Computed values

* ordered KSbSe0.5Te1.5 (P1): MS1 theoretical widest gap near the Fermi level 1.119 eV, theoretical gap between filled and empty levels 1.119 eV
* La2Pd3RuGe4 (P-4m2): r²SCAN density of states within about 0.4 eV of the Fermi level 0.466 states/eV per atom
* MoRuGe4 (P21/m): DFT-LDA (remark: doubtful: it includes the strain energy of another functional's geometry) energy of formation -0.16 eV per atom
* Hf2GaN (R-3m): r²SCAN density of states within about 0.4 eV of the Fermi level 0.330 states/eV per atom
* Sn4Cd4S4TeSe3 (Fmm2): GGA-PBEsol energy of mixing from SnCdSSe and SnCdSTe in the Pmmn structure 4.250 meV/atom
* Ga2Al4N3P3 (P3m1), neutral Ga vacancy (3-fold site), 48-atom cell: N12-SX (remark: doubtful: the moment doesn't fit the electron count, so bands are partly filled on this k-mesh) theoretical widest gap near the Fermi level 0.246 eV, theoretical gap between filled and empty levels 0.000 eV, net spin moment of the cell 1.999 μB, largest spin moment on one atom 0.493 μB
* (10-10) MgIn2 surface (P-62m), 4.8 Å film: GGA-PBEsol work function 3.84 eV
* ordered In0.75Al0.25P (I-42m), neutral In vacancy defect (site 2 of 2), 32-atom cell, from the pure elements: MACE-MPA-0 (machine-learned potential) defect formation energy 3.06 eV
* (10-10) LaRh2 surface (P6_3/mmc), 9.3 Å film: rev-vdW-DF2 work function 3.01 eV
* (100) MgMnCu2S4 surface (I-42m), 10.6 Å film: GGA-PBEsol surface energy 0.79 J/m²
* CsPdO6I (P312), neutral Cs interstitial, 27-atom cell: GGA-PBEsol net spin moment of the cell 0.988 μB, largest spin moment on one atom 0.206 μB
* Ni2Cu5Al (Pbam): GGA-PBEsol density of states within about 0.4 eV of the Fermi level 0.343 states/eV per atom